Simulation summary

| Crystal | Space group | Case | Method | CBM depth below vacuum [eV] |
|---|---|---|---|---|
| ordered Mg$_{0.5}$Zn$_{0.5}$O | Cm | (010) facet, t$_{film}$ = 6.5 Å | DFT-PBEsol | 3.59 |